Trimethylaluminium adsorbed on a full inhibitor layer of acetic acid (bound by AcOH + OH* → C2H3O2* + H2O; 5.4 per nm²), less one molecule per cell, on amorphous Al₂O₃ film surface with an areal OH density of 7.2/nm² (1.11 nm² supercell) was studied in HSE06-D3(BJ)//r2SCAN+rVV10 (remark: not checked against measurements; one patch of a glass that a learned potential made; the reference layer relaxed to a lower form; the slab has a lower form), where its molecular adsorption energy (negative if bound) equals -1.47 eV.